When a recoiling Ga atom in cubic gallium monophosphide (space group F-43m) (primary knock-on atom with 4 bonds to P, given 17.2 eV of kinetic energy along [-1 -0.72 0.65], 11° from head-on with a bonded neighbor, aimed 0.5 Å wide of the P atom 2.3 Å ahead, one 144-atom simulation at 0 K) is calculated with r2SCAN molecular dynamics, the recoil atom displacement after 59.14 fs is 1.88 Å, the recoil atom displacement after 85.96 fs is 2.31 Å, the recoil atom displacement after 131.19 fs is 2.73 Å, the recoil atom displacement after 197.68 fs is 2.50 Å, the recoil atom displacement after 290.87 fs is 1.45 Å and the recoil atom displacement after 436.85 fs is 0.61 Å.
When a single titanium adatom on copper (100) subjected to 3% in-plane biaxial compression is calculated with r2SCAN+rVV10 (remark: this method missed its lab check on metal adatoms), the Ead, free-atom reference (negative for exothermic adsorption) is -3.458 eV.
When an unsupported (110) slab of rutile TiO2 (space group P42/mnm) containing 6 cation layers (bare 2×1 slab cell with 2 N on O sites and 1 vacant O site per 38 Å² cell, dopants in the outermost cation layer) is calculated with r2SCAN on r2SCAN+rVV10 geometries (remark: not checked against measurements), the ΔE_sol (reactant NH3, product H2O) is 2.473 eV per N and the vacuum-level offset of the doped film minus that of the undoped film (dopant-side face relative to the opposite face) is -0.80 eV.
When cyclo[CH2CH2CH2CH2CH2CH2CHCH]* → cyclo[CH2CH2CH2CHCH2CH2CHCH]* + H* on Al/Cu-terminated θ-CuAl2(101) is calculated with harmonic transition-state theory on RPBE//rev-vdW-DF2 (remark: the reactant is unbound in this method, so this means little), the log10 of the forward rate coefficient in s⁻¹ at 200 °C is -5.7, the log10 of the forward rate coefficient in s⁻¹ at 300 °C is -2.5 and the log10 of the forward rate coefficient in s⁻¹ at 400 °C is -0.2.
We ran HISS on the O interstitial near the amorphous Al2O3/bixbyite In2O3(001) interface (2.7 Å into the amorphous Al2O3 layer from interface #2, charge-+2 geometry bonded to 1 Al + 1 In + 1 O, charge--2 geometry bonded to 2 Al + 2 In) (remark: one site in one model; a metastable level in HSE06; its depth differs with its charge; the same calculation in HSE06 missed its lab check) and found that its position of the +1/0 defect level above the bixbyite In2O3 valence band maximum is 1.50 eV.
We ran GGA-PBEsol on the band of the rock of CH3 bonded to Ga (mixed with the motion of the slab's own bonds; 4 modes per cell) at the reacting site after the step O-SiMe3* + GaMe3 → O-GaMe2* + SiMe4 (earlier: SiMe3(NMe2) binds at O-H and loses NMe2 as HNMe2) on α-cristobalite SiO2(101) surface with 4.9 single silanol groups per nm² (cell area 1.6 nm²) (remark: not checked against measurements; the product may have lower forms; less sure, as it couples to atoms that were held) and found that its infrared band strength per cell for out-of-plane polarisation is 58 km/mol.
We ran transition-state theory with Eckart tunneling on PW6B95-D3(BJ)//ωB97X-D3(BJ) on the gas-phase proton-transfer reaction Ta(CH3)Cl2F2 + HF → TaCl2F3 + CH4 (remark: the same calculation in ωB97M-V missed its lab check on rates) and found that its log10 of the high-pressure-limit rate constant (cm³ molecule⁻¹ s⁻¹) at 100 °C is -16.3, its log10 of the high-pressure-limit rate constant (cm³ molecule⁻¹ s⁻¹) at 200 °C is -15.8, its log10 of the high-pressure-limit rate constant (cm³ molecule⁻¹ s⁻¹) at 300 °C is -15.4 and its log10 of the high-pressure-limit rate constant (cm³ molecule⁻¹ s⁻¹) at 400 °C is -15.1.
We ran DD-r2SCAN on Ga at the Si position next to H at an interstitial site in zincblende Si0.5Ge0.5 (ordered-alloy cell, spin magnetization 1 μB with defect charge -1 and 0 μB with defect charge -2, defect charge -1 taken in a metastable atomic arrangement) (remark: one charge is never the lowest (negative U); the pair isn't bound at some charges; depends on the cell's size; such barriers missed their lab check, and real ones can be far lower) and found that its classical barrier for electron capture at charge state -1 (configuration-coordinate diagram) is 0.56 eV, its Eb (Marcus), electron capture, q = -1 is 0.73 eV and its Marcus activation energy for hole capture by the defect in charge state -2 is 0.33 eV.